Simulation summary

TaWMo2S8 in Pmm2, iodine dopant on a sulfur site (I_S) (next to 1 Mo and 2 W), 1 of 16 replaced | PET-OMat-S (machine-learned potential) (remark: doubtful: it includes the strain energy of another functional's geometry) | substitution energy 1.6 eV
WMoS2Se2 in P-6m2, niobium dopant on a tungsten site (Nb_W), 1 of 4 replaced | GGA-PBEsol (remark: doubtful: it includes the strain energy of another functional's geometry) | substitution energy -0.8 eV
Mg2ZnO3 in P2/m, gold dopant on a zinc site (Au_Zn), 1 of 8 replaced | AM05 (remark: doubtful: it includes the strain energy of another functional's geometry) | substitution energy 4.9 eV
layered hexagonal aluminum nitride in P6_3/mmc, gallium dopant on an aluminum site (Ga_Al), 1 of 16 replaced | GGA-PBEsol | substitution energy 2.3 eV